DFT results

| Crystal | Symmetry | Theory | Remark | Energy of formation [eV/atom] |
|---|---|---|---|---|
| B3N2P | Imm2, No. 44 | DFT (LDA) | - | -0.77 |
| WPt2Te6 | C2/m | DFT (PBEsol) | - | -0.13 |
| ordered Sn0.5Ge0.5O2 | P-42_1m, No. 113 | DFT (PBEsol) | - | -1.73 |
| TaMoN2 | P-3m1, No. 164 | DFT (PBEsol) | - | -0.86 |
| CaGa6 | Pm-3m, No. 221 | DFT (LDA) | - | 0.21 |
| Hg3S2Se | P-3m1, No. 164 | DFT (r2SCAN) | doubtful: it includes the strain energy of another functional's geometry | -0.05 |
| CdHgZnTe3 | Imm2, No. 44 | PW91 | doubtful: it includes the strain energy of another functional's geometry | -0.34 |
| Sn3S2Se | P-3m1, No. 164 | DFT (PBE) | doubtful: it includes the strain energy of another functional's geometry | -0.40 |